Computed values

LDA gives a sheet of Bi5SbSe2Te7 in Cm (2 layers) an E_vac − E_VBM of 5.13 eV.

GGA-PBEsol gives Zn2InAsN4 in Pmn21 a bulk elastic modulus of 159 GPa.

r²SCAN gives the (001) surface of V7W2Mo2 in C2/m (5.7 Å film) a surface energy of 3.15 J m⁻².

HISS predicts that YScAu2Ga2 in P-3m1 has a DOS near EF (about ±0.2 eV) of 0.258 states/eV per atom.

SevenNet-l3i5 (machine-learned potential) gives Zr3Mn2Zn in P4/mmm a min. optical phonon freq. at Γ (imag. as negative) of 22.12 cm-1.

HSE predicts that a neutral vacant Zn site in BeZnSn2As4 in I-42m (simulation box of 32 atoms) has a calculated width of the largest electronic gap close to EF of 0.567 eV and a calculated ε(lowest unoccupied) − ε(highest occupied) of 0.000 eV.

HSE gives Ag2HgI4 (silver tetraiodomercurate) in I-42m an a-axis lattice constant of 6.605 Å, a lattice parameter c of 12.82 Å, a crystallographic density Dx of 5.487 g cm⁻³, a mean distance to the closest neighbouring atom of 2.840 Å and a minimum interatomic distance of 2.831 Å. In the lab, Ag2HgI4 (I-4) shows a density of 6.02 g/cm³.

HSE gives an Au-on-Pt substitution in cubic Laves phase LaPt2 (1 out of 16) a DOS near EF (about ±0.4 eV) of 0.362 states/eV per atom.

r2SCAN+SOC predicts that a neutral S interstitial in TaNb4Se2S2 in C2/m (27-site supercell, all Δμ = 0 relative to the elemental phases) (remark: doubtful: it includes the strain energy of another functional's geometry) has a ΔEf of 2.99 eV.

GGA-PBEsol gives AgInTiS3 in Cmcm a volume of 20.8 Å3/atom.

LDA predicts that Ca4H7F in P-43m has a median energy of optical transitions of 5.617 eV.

r2SCAN+SOC predicts that the (100) face of HfNi7As2 in I4/mmm (7.4 Å thick film) (remark: doubtful: it includes the strain energy of another functional's geometry) has a surface energy of 1.72 J m⁻².